1. LaPdSbO₆ (#149), n-type carriers: HSE06 with spin–orbit coupling 600 K Seebeck coefficient when doped to 1e+18 carriers per cubic centimeter -763 μV/K, 600 K Seebeck coefficient when doped to 1e+19 carriers per cubic centimeter -565 μV/K, 600 K Seebeck coefficient when doped to 1e+20 carriers per cubic centimeter -368 μV/K, 600 K Seebeck coefficient when doped to 1e+21 carriers per cubic centimeter -181 μV/K
2. Li₂CaBr₄ (#12): r2SCAN+rVV10 mean force-constant self-term for Li 37 N/m, mean force-constant self-term for Ca 83 N/m, mean force-constant self-term for Br 50 N/m